HfSc22EuTe12Se24 [Pmm2] by r2SCAN+rVV10 => bulk modulus 48 GPa